We ran r²SCAN on an O atom (bonded to 1 In, 1 Ga and 1 Zn; 3.08 Å from the defect) at an O vacancy holding two H (charge 0; as two H on metals; the missing O was bonded to 2 In and 1 Zn; nearest metals In at 2.0 Å, In at 2.1 Å, Zn at 2.2 Å, Ga at 2.9 Å and Zn at 3.3 Å) in melt-quenched amorphous InGaZnO$_{4}$ (quench rate 3 K/ps) (remark: not checked against measurements; a learned potential made the glass; with the core hole its sign may differ) and found that its initial-state oxygen 1s core-electron binding energy minus its mean value in the film without defects is -0.02 eV and its O 1s BE shift (initial state only, same atom, defective minus pristine) is 0.34 eV.